{"compound": "AlN", "space_group": "P63mc", "system": "nickel on the aluminum sublattice at a threading mixed dislocation with b = 1/3⟨11-23⟩, slip vector 1/3⟨11-23⟩, slip plane (1-100), line sense [0001], minimum-energy core found, single defect in a cell 10.0 Å long along the line", "method": "DFT-r2SCAN", "d_min(Ni–X) in bulk, X = any neighboring atom, charge state -1 [Å]": 2.00, "q_Löwdin(Ni), bulk, defect charge -1 [e]": 1.26, "m_Hirshfeld(Ni) in the bulk, q = -1 [μ_B]": 1.59}
{"compound": "C-type Y2O3", "system": "Ca–N defect pair (Ca_Y–N_O), charge -1, spin 1/2, on the Y site with 6 O at a mean 2.28 Å, about C1 symmetry, nucleus: O with 4 Y at 2.26 to 2.31 Å, 3.0 Å from the atom with the most spin", "method": "DD-PBE0 on HSE06 geometries", "remark": "the sign means little, as η is near 1", "e²qQ/h for ¹⁷O [MHz]": 0.57}
{"compound": "amorphous In-Zn oxide (In:Zn = 1:5)", "system": "hydroxyl's O at an O vacancy holding two H (charge +2)", "method": "DFT-r2SCAN", "remark": "such values missed their lab check; a learned potential made the glass; some sites include a lasting rearrangement of the glass", "unsigned ¹⁷O QCC (C_Q), avg. of 6 sites [MHz]": 4.97, "unsigned ¹⁷O QCC (C_Q), min. over 6 sites [MHz]": 3.39, "largest absolute ¹⁷O quadrupole coupling constant C_Q among 6 sites [MHz]": 7.09, "1σ scatter of absolute ¹⁷O C_Q values over 6 sites [MHz]": 1.22}
{"compound": "single Sn adatom on one-layer WS2", "method": "r²SCAN+rVV10", "remark": "this method missed its lab check on metal adatoms", "Ead, free-atom reference (negative for exothermic adsorption) [eV]": -1.013}
{"compound": "transition state of the gas-phase protolysis Sc(MeCp)3 + N2H4 → Sc(NH2NH)(MeCp)2 + MeCpH", "system": "singlet path; MeCpH: 1-methylcyclopentadiene", "method": "ωB97X-D3(BJ)", "length of the breaking Sc–C bond [Å]": 2.97, "MBO(Sc–C) for the breaking bond": 0.32, "length of the breaking H–N bond [Å]": 1.36, "MBO(H–N) for the breaking bond": 0.32, "incipient Sc–N bond distance [Å]": 2.15, "Mayer bond order of the developing scandium–nitrogen bond": 1.10}
{"compound": "GaN (P63mc) with Pb on 1.39% of the Ga sites (6.1×10²⁰ cm⁻³)", "system": "periodic array of neutral dopants, at the undoped r2SCAN lattice, no spin-orbit coupling", "method": "TASK on r²SCAN geometries", "remark": "not checked against measurements", "calculated center of gravity of the minority-spin in-gap impurity band relative to the valence-band maximum [eV]": 2.90, "calculated lowest energy of the in-gap impurity band in the minority-spin channel with respect to the valence band edge [eV]": 2.60, "calculated in-gap IB maximum, E_max − Ev (minority spin) [eV]": 2.97, "band filling of the minority-spin impurity states in the gap [%]": 0.0, "Pb contribution to the minority-spin impurity band in the band gap [%]": 30, "degree of localisation of the minority-spin in-gap impurity band on the atoms neighbouring Pb [%]": 49}
{"compound": "monoclinic ZrO2", "space_group": "P21/c", "system": "Ta–H defect pair (Ta_Zr–H_i), C1-symmetric defect with net charge -1", "method": "DFT-r2SCAN", "H-Ta bond distance at the defect site [Å]": 1.795, "net μ_spin [μ_B]": 1}
{"compound": "second intermediate in the aqueous cleavage of the Hf-N bond of Hf(OH)3-NHHf(OH)3 (a cluster model of the oxidised surface of a nitride of Hf) by H3PO4", "system": "3 further explicit waters, etchant at 1 mol/L, a path on which the metal first binds the new group; at this point: with the bond whole and a new group other than water on the metal", "method": "B3LYP-D4/C-PCM", "d(Hf–N) for the bond to the leaving group [Å]": 2.222}
{"compound": "SiO2", "space_group": "P3121", "system": "(01-12) slab, α-quartz structure, 16.0 Å slab, relaxed in the 1×1 cell, cut between atomic planes 0.23 Å apart, with O outermost on one side and Si on the other, on the side cut with O outermost, for the O atom 0.32 Å below the outermost atom", "method": "DFT-r2SCAN", "remark": "a lower magnetic state may have been missed; may depend on the slab's thickness; the slab may have begun to change phase, so it may depend on the thickness; the clean faces are a reconstruction, which may need heat to form; the indices depend on the axes' setting, which may be turned 180° about c from the usual one", "z − z_bulk (z along the outward surface normal) [Å]": 0.16, "magnitude of the lateral shift from the unrelaxed bulk position [Å]": 0.73, "partial charge from Bader analysis [e]": -1.62, "nearest O–Si separation [Å]": 1.614}
{"compound": "hydroxylated monoclinic HfO2(-111), with 2.3 terminal OH and 2.3 bridging OH per nm²", "system": "N atom (in C9H17N2Zr; bonded to 2 C and Zr, and to Hf of the surface; one of 2 alike) of the adsorbed product of the step O-H* + ZrCp(NMe2)3 → O-Zr(C5H5)(NMe2)2* + HNMe2, coverage 0.76 per nm²", "method": "PBEsol ΔSCF on r²SCAN+rVV10 geometries", "remark": "not checked against measurements; the product may have lower forms", "N 1s core-level shift (CLS) vs. gas-phase CpZr(NMe2)3 N bonded to 2 C and Zr, mean of 3 alike atoms [eV]": 0.19}
{"compound": "CuAu-I ordered InGaAs2", "space_group": "P-4m2", "system": "Si on In's site next to a vacancy of In, In and Ga in alternate (001) planes (the real alloy is mostly random), charge -2, Cs symmetry", "method": "RPBE at r²SCAN's lattice", "⟨d(Si–As)⟩ (defect Si, 4 neighbors, 64-site cell, 1 k-point) [Å]": 2.426}
{"compound": "CH3OH coadsorbed with EtCp on Rh(111) (EtCp preadsorbed at 1.9 nm⁻²)", "system": "1.57 nm² surface supercell", "method": "RPBE//rev-vdW-DF2", "remark": "the same calculation in rev-vdW-DF2 missed its lab check on clean surfaces", "chemisorption or physisorption energy (negative if bound) [eV]": 0.02}
{"compound": "Mo", "space_group": "Im-3m", "system": "unsupported Ø 1.95 nm nanowire with [100] axial orientation, made, 60 atoms per period", "method": "DFT-r2SCAN", "DOS at EF [states/(eV atom)]": 0.781}
{"compound": "Pt adatom at a close-packed Au(100) step", "method": "r²SCAN+rVV10", "remark": "the adatom is metastable, as it's lower once it enters or rearranges the surface", "shortest distance to an Au atom at the bottom of the step [Å]": 2.63, "AIM atomic charge at the step's foot [e]": -0.15, "Hirshfeld local magnetic moment magnitude at the bottom of the step [μ_B]": 0.00}
{"compound": "β-Si3N4", "space_group": "P63/m", "system": "Ge–Ge defect pair (Ge_Si–Ge_Si), q = -1, S = 1/2, approximately C1 symmetry", "method": "r²SCAN on HSE06 geometries", "remark": "this charge is never the stable one", "net unpaired spin on all germanium atoms combined [electrons]": 0.35, "net unpaired spin on all nitrogen atoms combined [electrons]": 0.50, "net unpaired spin on all silicon atoms combined [electrons]": 0.15}
{"compound": "2L MoSSe (SeMoS–SMoSe, AbA BcB stacking)", "system": "P = 4 GPa along the layer normal, ABC notation starting at the bottom, uppercase for anion sites", "method": "r²SCAN+rVV10", "remark": "not checked against measurements", "Γ-point valence band edge referenced to the upper vacuum level [eV]": -4.634, "share of the VBM partial charge density in layer 1 from the bottom [%]": 46, "share of the VBM partial charge density in layer 2 from the bottom [%]": 54, "CB edge position (K point) vs. top vacuum level [eV]": -3.994, "layer 1 contribution to the CBM (layers counted from the bottom) [%]": 100, "layer 2 contribution to the CBM (layers counted from the bottom) [%]": 0.00}
{"compound": "amorphous indium gallium zinc oxide with an atomic ratio of In:Ga:Zn = 4:2:3", "system": "O atom (neighbours Zn at 1.95 Å (which has 4 O), Zn at 2.04 Å (4 O), In at 2.13 Å (6 O), In at 2.32 Å (6 O)), defect-free, melt-quenched sample 5, broadened by 1 eV, energy scale aligned to the experimental peak of ZnO", "method": "LAK with a full core hole on r²SCAN geometries", "remark": "such values missed their lab check; a learned potential made the glass", "O K-edge XANES onset energy at σ = 0.25 Mb [eV]": 531.84, "normalized first moment of the O K-edge XAS spectrum over 528–548 eV [eV]": 538.32, "photon energy of the 1st of 2 absorption maxima at the oxygen K edge [eV]": 533.4, "photon energy of O K-edge absorption peak 2 of 2 [eV]": 539.0}
{"compound": "the reaction N2O* → N2* + O* on Ir(111) precovered with 9.7 O per nm²", "system": "1.03 nm² cell", "method": "r²SCAN+rVV10//rev-vdW-DF2", "remark": "not checked against measurements; the search may have missed a lower arrangement of the layer", "energy of reaction with all species adsorbed separately [eV]": -1.25}
{"compound": "interstitial H near the interface of SiO2 on the polar faces of GaN", "system": "1.5 Å into the amorphous SiO2 from interface 1, the Ga face, (0001), of GaN against SiO2, bonded to 1 O at charge +1, bonded to 1 Ga at charge -1", "method": "DFT-r2SCAN", "remark": "one site in one model; the same calculation in HSE06 missed its lab check", "ε(+1/-1) − E_VBM, GaN [eV]": 1.88}
{"compound": "amorphous InGaZnO4 of low density (5.53 g/cm³)", "system": "Zn atom (bonded to 4 O; 3.95 Å from the defect) at interstitial H (charge +1; as a hydroxyl; nearest metals Ga at 2.3 Å, Zn at 2.3 Å, Zn at 2.7 Å, Ga at 2.8 Å and In at 3.0 Å)", "method": "DFT-r2SCAN", "remark": "such values missed their lab check; a learned potential made the glass", "QCC C_Q for Zn-67 [MHz]": -20.1, "electric-field-gradient (EFG) asymmetry η": 0.46}
{"compound": "hydroxyl-covered anatase TiO2(001) with a terminal OH density of 4.7 × 10¹⁴ cm⁻²", "system": "Zr atom (in Cl3Zr; bonded to 3 Cl, and to 2 O of the surface) of the adsorbed product of the step O-H* + ZrCl4 → O-ZrCl3* + HCl, 0.78 nm⁻² coverage", "method": "PBEsol ΔSCF on r²SCAN+rVV10 geometries", "remark": "its lab check passed, but had no case like this; the real surface's full reconstruction is left out; its calibration, in a metal, may not carry over; the product may have lower forms; less sure for a transition metal in a compound", "EB(Zr 3d5/2) (adsorbate-free surface E_vac = 0, calibrated to one experimental line) [eV]": 187.24}
{"compound": "a-In-Zn-O (cation ratio In:Zn = 1:3)", "system": "In atom (bonded to 6 O; 3.16 Å from the defect) at an O vacancy with one H 3.5 Å away (charge -1; as H on metal; the missing O was bonded to 1 In and 3 Zn; the metals nearest to the vacant site are Zn at 1.5 Å, Zn at 2.0 Å, Zn at 2.1 Å, In at 2.1 Å and In at 3.5 Å)", "method": "DFT-r2SCAN", "remark": "such values missed their lab check, which had only other elements; a learned potential made the glass; it may ionize in a larger cell; metals trap two of the electrons, and in HSE06 such forms are almost never as stable as charge +1", "indium-115 quadrupolar coupling C_Q [MHz]": -339, "electric-field-gradient (EFG) asymmetry η": 0.42}
{"compound": "CH3CHCH2* → CH2CHCH2* + H* on Si-terminated IrSi(011) (b < a < c) with 15.3 Si nm⁻² preadsorbed", "system": "1.57 nm² surface supercell", "method": "rev-vdW-DF2", "remark": "this method missed its lab check on clean surfaces' barriers; the surface itself rearranges; an adsorbed state may be short-lived; the barrier may be too high, as the path starts above the reactants' lowest state; the layer is metastable", "reverse barrier height, Eb,rev, from products at infinite separation on the surface [eV]": 1.65}
{"compound": "h-BN", "system": "B–H defect pair (B_N–H_i), at the measured lattice, charge 0, spin 1/2, about Cs symmetry, nucleus: N with 3 B at 1.43 to 1.46 Å, 2.66 Å from the atom with the most spin, mean of 2 alike", "method": "DFT-HSE06", "isotropic part of the nitrogen-14 hyperfine tensor [MHz]": 2.90, "axial part b of the ¹⁴N hyperfine interaction (A∥ = a_iso + 2b) [MHz]": 1.67, "quadrupolar coupling constant CQ for nitrogen-14 [MHz]": 0.44, "EFG asymmetry (Vxx − Vyy)/Vzz": 0.86, "spin-up minus spin-down electron count in the atom's Voronoi cell [electrons]": 0.021, "spin-up minus spin-down s occupation in the atom's PAW sphere [electrons]": 0.001}
{"compound": "elementary step Al(C2H5)Cl* → Al(C2H5)* + Cl* on the Al/Cu-terminated η2-CuAl(001) surface, with cell axes ordered b < c < a", "method": "r²SCAN+rVV10//rev-vdW-DF2", "remark": "the same calculation in rev-vdW-DF2 missed its lab check", "energy barrier for the surface reaction from the adsorbed initial state [eV]": 0.62}
{"compound": "a-SiOₓ with x = 1.75 and one extra La atom", "system": "q = 0, average of the lowest-energy sites of the cells", "method": "r²SCAN+rVV10 on r²SCAN geometries", "remark": "not checked against measurements; the glass is a bond-switching model", "insertion energy relative to bulk La [eV]": 0.09, "solution energy with a gas-phase La atom as reference [eV]": -4.13}
{"compound": "4H-SiC", "system": "Mg–Mg defect pair (Mg_Si–Mg_Si), one Si(h) and one Si(k) site, total magnetic moment 5 μB in charge state +1 and 4 μB in charge state 0, metastable configuration for charge 0", "method": "HISS + one-dimensional multiphonon theory with HSE06 coupling", "remark": "the spin is unsure; from an extrapolated curve; such values missed their lab check badly, and real capture can be far faster", "direct nonradiative multiphonon hole capture cross section at T = 300 K, initial charge state 0 [cm²]": 1.2e-14}
{"compound": "interstitial nitrogen just below the Si/Ti-terminated (210) surface of TiSi", "system": "axes b < c < a, the most weakly bound atom of an adsorbed layer of 10.3 N atoms/nm² (10 per cell), with the others left on the surface, most stable site 2.15 to 4.3 Å deep", "method": "r²SCAN+rVV10 on rescaled rev-vdW-DF2 geometries", "remark": "the same calculation in rev-vdW-DF2 missed its lab check on pure metals; the layer reconstructs the surface, and other reconstructions may be lower; reference state: metastable, as a structure with one of the layer's atoms under the surface lies lower", "relative energy (on-surface nitrogen taken as zero) [eV]": 0.85}
{"compound": "reaction of MoO2Cl2 with PH3 to form MoO2(PH2)Cl and HCl in the gas phase", "method": "transition-state theory with Eckart tunneling on PW6B95-D3(BJ)//ωB97X-D3(BJ)", "remark": "the same calculation in ωB97M-V missed its lab check on rates", "log₁₀ of the rate coefficient in cm³ molecule⁻¹ s⁻¹ at 100 °C in the high-pressure limit": -29.9, "log₁₀ of the rate coefficient in cm³ molecule⁻¹ s⁻¹ at 200 °C in the high-pressure limit": -26.4, "log₁₀ of the rate coefficient in cm³ molecule⁻¹ s⁻¹ at 300 °C in the high-pressure limit": -24.0, "log₁₀ of the rate coefficient in cm³ molecule⁻¹ s⁻¹ at 400 °C in the high-pressure limit": -22.3}
{"compound": "TiN(111) with one monolayer of O continuing the lattice at the next N sites, every third O carrying H", "system": "band of the Si-O stretch of O bonded to Si and three Ti (mixed with the symmetric Ti-O stretch of O bonded to Si and three Ti; one mode per cell) at the reacting site after the step O-H* + SiMe3(NMe2) → O-SiMe3* + HNMe2, 0.9 nm² supercell", "method": "DFT-PBEsol", "remark": "an idealized termination; the product may have lower forms", "mean length of the bonds involved in the stretch [Å]": 1.733}
{"compound": "gas-phase abstraction Ru(CH2CHCH2)2(cod) + OH → Ru(cyclo[CH2CH2CHCHCH2CHCHCH])(CH2CHCH2)2 + H2O", "system": "cod: 1,5-cyclooctadiene", "method": "ωB97M-V//ωB97X-D3(BJ)", "remark": "this method missed its lab check on transition metals' reaction enthalpies", "298 K reaction enthalpy [kJ/mol]": -81.7, "ΔG of reaction at 100 °C and 1 bar [kJ/mol]": -93.6, "ΔG of reaction at 200 °C and 1 bar [kJ/mol]": -96.7, "ΔG of reaction at 300 °C and 1 bar [kJ/mol]": -99.9, "ΔG of reaction at 400 °C and 1 bar [kJ/mol]": -103.2}
{"compound": "Cu diffusion along the Σ7 (21-30)[0001] symmetric tilt grain boundary in hcp Ru", "method": "DFT-r2SCAN", "remark": "this method missed its lab check; may depend on the cell's width", "activation energy in the easiest direction minus the bulk value [eV]": -2.53, "segregation-corrected activation energy difference, Qgb + E_seg − Q_bulk (easiest direction) [eV]": -3.21}